DFT results

* LiCuIn₂Se₄ (I-4): r2SCAN+rVV10 total magnetic moment per atom 0.00 Bohr magnetons per atom
* Be₁₅WS₁₆ (I-43m): r²SCAN total magnetic moment per atom 0.00 Bohr magnetons per atom
* LaPt₅Sn₃ (Cmcm): r²SCAN total magnetic moment per atom 0.00 Bohr magnetons per atom
* NiAs-type PtSn (P6₃/mmc): r²SCAN total magnetic moment per atom 0.00 Bohr magnetons per atom
* Tb₅Se₄ (R-3m): r2SCAN+rVV10 (remark: 4f moments left out) total magnetic moment per atom 0.00 Bohr magnetons per atom
* Ni₁₆Sn₁₅AsO₄₈ (R3): r2SCAN+U (remark: the magnetic order is undecided) total magnetic moment per atom 0.00 Bohr magnetons per atom
* LiNiVO₄ (P4₁22): r2SCAN+U (remark: the magnetic order is undecided) total magnetic moment per atom 0.29 Bohr magnetons per atom
* PtIrTe₃ (R-3m): r2SCAN+rVV10 total magnetic moment per atom 0.00 Bohr magnetons per atom
* Fe₅Ga₃ (Cmmm): r²SCAN total magnetic moment per atom 1.63 Bohr magnetons per atom
* YIn₃Al₈Sb₁₂ (P1): HSEsol total magnetic moment per atom 0.00 Bohr magnetons per atom
* CaTi₃N (P4/mmm): r²SCAN total magnetic moment per atom 0.00 Bohr magnetons per atom
* PrMo₂Si₂C (P4/mmm): r²SCAN (remark: 4f moments left out) total magnetic moment per atom 0.00 Bohr magnetons per atom
* InAlTe₃ (Cc): r2SCAN+rVV10 total magnetic moment per atom 0.00 Bohr magnetons per atom
* Nb₇IrGa₂₄ (P4/mmm): r²SCAN total magnetic moment per atom 0.00 Bohr magnetons per atom
* Ga4ZrO8 (C2/m): HSE total magnetic moment per atom 0.00 Bohr magnetons per atom
* Zr₈Ge₇OsO₃₂ (C2): r²SCAN total magnetic moment per atom 0.00 Bohr magnetons per atom
* MnCoSi2 (P21): r²SCAN total magnetic moment per atom 0.51 Bohr magnetons per atom
* Sr2Rh3Zn (R-3m): r2SCAN+rVV10 total magnetic moment per atom 0.00 Bohr magnetons per atom
* CuCd₂AlTe₄ (I-42m): r2SCAN+rVV10 total magnetic moment per atom 0.00 Bohr magnetons per atom
* MgCuZn (Imma): r²SCAN total magnetic moment per atom 0.00 Bohr magnetons per atom
* Sc₆IrSb₂ (P-62m): r2SCAN+rVV10 (remark: the magnetic order is undecided) total magnetic moment per atom 0.35 Bohr magnetons per atom
* CaZrN₂ (R-3m): r2SCANh total magnetic moment per atom 0.00 Bohr magnetons per atom
* PrYMg₄ (F-43m): r²SCAN (remark: 4f moments left out) total magnetic moment per atom 0.00 Bohr magnetons per atom
* half-Heusler FeTiTe: r2SCAN+rVV10 total magnetic moment per atom 0.00 Bohr magnetons per atom
* Hf₃As₂ (Pnma): r²SCAN total magnetic moment per atom 0.00 Bohr magnetons per atom
* Au2SiTeS2 (Fmmm): r2SCAN+rVV10 total magnetic moment per atom 0.00 Bohr magnetons per atom
* SrIrIn₂ (Cmcm): GGA-PBEsol total magnetic moment per atom 0.00 Bohr magnetons per atom
* Sr₂₄Hf₅WO₃₆ (P-3): r2SCAN0 (remark: the magnetic order is undecided) total magnetic moment per atom 0.03 Bohr magnetons per atom
* Ag8Cd3Zn12BeGa8S32 (P1): r2SCANh total magnetic moment per atom 0.00 Bohr magnetons per atom
* Pd8CuAu2 (C2/m): r²SCAN (remark: the magnetic order is undecided) total magnetic moment per atom 0.17 Bohr magnetons per atom
* orthorhombic Sr₂Si: r2SCAN+rVV10 total magnetic moment per atom 0.00 Bohr magnetons per atom
* CuGeAsTe (R3m): HSE06+D3 total magnetic moment per atom 0.00 Bohr magnetons per atom